DFT results

Ge3Lu3Ru2 (Cmcm, #63), (010) facet, 10.5 Å film | HSE (remark: doubtful: it includes the strain energy of another functional's geometry) | surface energy 1.19 J/m2
Pb2CdSn2S5 (R-3m), (11-20) surface, 4.1 Å film | GGA-PBEsol | surface energy 0.20 J/m2
As2SbSe6 (C2/c, #15), (010) facet, 10.4 Å film | PET-MAD-S 1.6 (machine-learned potential) | surface energy 0.15 J/m2
Al4CaNi2Sc (Amm2, #38), (010) facet, 4.0 Å film | HSE (remark: doubtful: it includes the strain energy of another functional's geometry) | surface energy 1.51 J/m2
CaLa2Pd (Pnma, #62), (110) facet, 9.0 Å film | r²SCAN | surface energy 0.96 J/m2
PdV2 (P4/nmm, #129), (100) facet, 4.4 Å film | DFT-LDA (remark: doubtful: it includes the strain energy of another functional's geometry) | surface energy 2.76 J/m2
InMg2NaSe4 (I-42m, #121), (100) facet, 15.6 Å film | PBEsol+D3 (remark: doubtful: it includes the strain energy of another functional's geometry) | surface energy 0.80 J/m2
Al6Co3Ni2Rh (C2/m, #12), (001) facet, 18.3 Å film | GGA-PBEsol | surface energy 2.02 J/m2
FMnO3Sr2 (P4/nmm, #129), (100) facet, 5.7 Å film | GGA-PBEsol (remark: not the ground state) | surface energy 0.91 J/m2
NTaW (P31m, #157), (10-10) facet, 9.0 Å film | r2SCAN+D3(BJ)-ATM | surface energy 2.93 J/m2
Br3ClMgRb2 (Immm, #71), (100) facet, 7.5 Å film | GGA-PBEsol | surface energy 0.20 J/m2
Cu3Sn (I4/mmm, #139), (100) facet, 3.8 Å film | r²SCAN | surface energy 1.06 J/m2
HfSiC2 (Pmc21), (010) surface, 18.6 Å film | DFT-LDA (remark: doubtful: it includes the strain energy of another functional's geometry) | surface energy 2.38 J/m2
TiIrCoGe (I-4m2), (100) surface, 7.7 Å film | r2SCAN+rVV10 | surface energy 2.69 J/m2
BeBr3Cs (Cmc2_1, #36), (010) facet, 7.1 Å film | MACE-MPA-0 (machine-learned potential) | surface energy 0.09 J/m2
AgInSn (F-43m, #216), (110) facet, 11.7 Å film | DFT-LDA (remark: doubtful: it includes the strain energy of another functional's geometry) | surface energy 0.74 J/m2
NiBi2O6 (P42/mnm), (001) surface, 4.9 Å film | DFT-LDA (remark: doubtful: it includes the strain energy of another functional's geometry) | surface energy 1.33 J/m2
AgIn3Pt2Y3 (P-62m, #189), (10-10) facet, 6.7 Å film | HSE (remark: doubtful: it includes the strain energy of another functional's geometry) | surface energy 1.41 J/m2
ZrGe3 (Cmcm), (001) surface, 5.7 Å film | DFT-LDA (remark: doubtful: it includes the strain energy of another functional's geometry) | surface energy 1.38 J/m2
GeSiO4 (P-421m), (001) surface, 5.6 Å film | DFT-LDA (remark: doubtful: it includes the strain energy of another functional's geometry) | surface energy 1.71 J/m2
ZrS (P4/nmm), (100) surface, 16.1 Å film | r2SCAN+SOC | surface energy 1.26 J/m2
AgAuZr6 (I4/mmm, #139), (100) facet, 4.5 Å film | EAM (force field) | surface energy 1.37 J/m2
AcCuF6 (R-3m, #166), (11-20) facet, 10.7 Å film | r²SCAN | surface energy 0.46 J/m2
CNNbTi (I4_1md, #109), (110) facet, 4.6 Å film | SevenNet-0 (machine-learned potential) | surface energy 2.58 J/m2